With DFT-r2SCAN, we obtain for HfZrCoNi (Amm2) (+2% biaxial strain in the (001) plane) a computed band gap of 0.00 eV.
Calculations on francium platinum fluoride (FrPtF6) (R-3m) (-1% (0001) biaxial strain) with DFT-r2SCAN yield a computed band gap of 0.00 eV.
Calculations on silicon carbide (SiC) (Imm2) (pressurized to 15 GPa) with DFT-HSE06 yield a computed band gap of 1.14 eV. When SiC (3C) at ambient pressure is measured, the band gap is 2.3 eV (indirect; same value listed for 0 K and room temperature).
Calculations on intermetallic ScMo5 (C2/m) (+1.5% (001) biaxial strain) with HSEsol yield a computed band gap of 0.00 eV.
Calculations on tantalum molybdenum arsenide (TaMoAs2) (Imm2) (-1% (100) biaxial strain) with DFT-PBEsol yield a computed band gap of 0.00 eV.
Calculations on niobium gallium carbide (Nb2GaC) (R-3m) with DFT-HSE06 yield a computed band gap of 0.00 eV.
With HSEsol, we obtain for Pb4Se3Te (C2/m) a computed band gap of 0.69 eV.
With DFT-r2SCAN, we obtain for intermetallic MgTiIrAl (F-43m) (+1.6% (001) biaxial strain) a computed band gap of 1.07 eV.
With DFT-r2SCAN, we obtain for Tl2H2I3Br (Fmm2) (+1% (001) biaxial strain, out-of-plane dimension fixed) a computed band gap of 2.42 eV.
Calculations on cesium lithium zinc sulfide (CsLiZnS2) (I-4m2) with DFT (LDA) yield a computed band gap of 2.38 eV.
With DFT-PBEsol, we obtain for Sc2InGaN4 (P3m1) (-0.8% uniaxial strain along [0001]) a computed band gap of 1.43 eV.
With DFT-HSE06, we obtain for SnSi5 (P3m1) (-1.5% biaxial strain in the (0001) plane) a computed band gap of 0.40 eV.
With DSH, we obtain for KNaZnS2 (C2/c) a computed band gap of 4.56 eV.
With DFT-r2SCAN, we obtain for WPd3 (I4/mmm) (at 5 GPa) a computed band gap of 0.00 eV.
Calculations on intermetallic ScPt2In (P63/mmc) with DFT-HSE06 yield a computed band gap of 0.00 eV.
With DFT-r2SCAN, we obtain for O3-sodium cobalt oxide a computed band gap of 1.72 eV.
Calculations on sodium bismuth indium sulfide (Na2BiInS4) (P2/m) with HSE12s yield a computed band gap of 1.90 eV.
With HSE12s, we obtain for Nb2W3Ta4 (P-3m1) (on the lattice of Nb2W3Mo4) a computed band gap of 0.00 eV.
With DFT-HSE06, we obtain for intermetallic SrHgSn (P63mc) (-2% strain applied along the [0001] axis) a computed band gap of 0.00 eV.
With PBEsol+SOC, we obtain for lanthanum nickel nitride (La2NiN2) (I4/mmm) a computed band gap of 0.00 eV.
With HSE06+D3(BJ), we obtain for ScSiTe3 (P-31m) a computed band gap of 1.01 eV.
Calculations on molybdenum dinitride (MoN2) (P-6m2) (pressurized to 16 GPa) with DD-RSH-CAM yield a computed band gap of 1.31 eV.
With DFT-r2SCAN, we obtain for NiCu2Sn4 (C2/m) (+2% uniaxial strain along [001], other dimensions held) a computed band gap of 0.00 eV.
With TASK, we obtain for SrCaI4 (P2/m) (+2% biaxial strain in the (100) plane) a computed band gap of 5.37 eV.
With DFT-PBEsol, we obtain for scandium sesquisulfide (Sc2S3) (Pbcn) a computed band gap of 1.12 eV. Experiment gives Sc2S3 (Fddd) a band gap of 2.78 eV.
With LAK, we obtain for Ag2HgGeS2Te2 (Fmm2) (remark: doubtful: the gap is so narrow that the bands may be crossed or inverted) a computed band gap of 0.12 eV.
With DFT-r2SCAN, we obtain for Ga4NPAs2 (P-4m2) a computed band gap of 0.38 eV.
Calculations on Ba2CrNbS5O (I4mm) with DFT-PBEsol (remark: not the ground state) yield a computed band gap of 0.00 eV.
With DFT-HSE06, we obtain for rubidium cadmium hydride (Rb3CdH5) (I4/mcm) (+2.4% (001) biaxial strain, out-of-plane dimension fixed) a computed band gap of 4.17 eV.
Calculations on Sr5S4Se (C2/m) with AM05 yield a computed band gap of 2.23 eV.
With DFT-HSE06, we obtain for InAlPAs (Pmm2) a computed band gap of 1.64 eV.
Calculations on Na2Ga2Se3Te (C2) (in the Ag2Ga2Se3Te lattice) with SCAN0 yield a computed band gap of 3.83 eV.